DFT results

Task: estimate the r²SCAN result for Li₄TlSbO₆ [C2/m, No. 12].
Answer: conduction-band density-of-states effective mass 0.36 m₀, conduction-band effective DOS at 300 K 5.5e+18 cm⁻³, energy offset of the second conduction band from the first 4.35 eV, effective mass of a hole (m*_h) 1.2 m₀, hole density-of-states effective mass 1.8 m₀ and N_v at 300 K 6.2e+19 cm⁻³

Task: estimate the r²SCAN+rVV10 result for CsSrI₃ (cesium strontium iodide) [Cmcm, No. 63].
Answer: enthalpy of formation -1.91 eV per atom

Task: estimate the r²SCAN result for BaSr2Pd9 [R-3m].
Answer: average interband ε₂ between 800 and 2500 nm 31

Q: What does r²SCAN+rVV10 give for LaAc₅P₆ [C2/m, No. 12]?
A: The effective electron mass at 4° to the [101̄] direction is 0.19 m₀ and the effective mass of electrons in the plane perpendicular to that direction is 0.18 m₀.

Task: estimate the r²SCAN shifted to the HSE06 gap+SOC result for RhTe₆Cl₃ [R3̄c, No. 167].
Answer: n(0) 3.26, ε_∞ 10.6, index of refraction n for 589 nm light 4.02, birefringence in the long-wavelength limit 0.221, optical anisotropy Δn (589 nm) 0.383 and optical absorption edge at 1 μm⁻¹ (direct transitions only) 1.61 eV

Q: What does r²SCAN give for Pd₈Cu₂Al [C2/m, No. 12]?
A: The electronic density of states at the Fermi level N(E_F) is 0.80 per eV per atom.

Task: estimate the r²SCAN result for Rb₄TlF₅ [I4, No. 79].
Answer: enthalpy of formation -2.67 eV per atom

Q: What does r²SCAN+rVV10 give for H₂Te₂S₄ [P1, No. 1]?
A: The volume is 22.5 Å³/atom.